Simulation summary

Ti2ZrPd4Ge2Si2 (space group Immm) was studied in r2SCAN, where its average volume per atom equals 15.6 Å3/atom. Within PBEsol, trigonal Ir3CuAl6 (space group #156) ((0001) in-plane biaxial strain of -1%) is found to have an average volume per atom of 15.2 Å3/atom.